When a periodically ordered alloy containing 1 Y_Al per 6 Al lattice sites in AlN [P6_3mc, #186] (wurtzite, charge-neutral Al5YN6 supercell, space group P31m, uniaxial tension along [0001], other stress components relaxed) is calculated with RPBE, the true tensile stress (at 13.6% tensile strain) is 27.2 GPa and the true tensile stress (at 15% tensile strain) is 26.4 GPa.
We ran r²SCAN on Si [Fd-3m] (in tension along [110], other stresses relaxed) and found that its true tensile stress (at 15% tensile strain) is 18.0 GPa, its true tensile stress (at 17.5% tensile strain) is 19.5 GPa, its true tensile stress (at 20% tensile strain) is 20.5 GPa, its true tensile stress (at 22.5% tensile strain) is 20.8 GPa, its true tensile stress (at 25% tensile strain) is 21.1 GPa and its true tensile stress (at 27.5% tensile strain) is 20.9 GPa.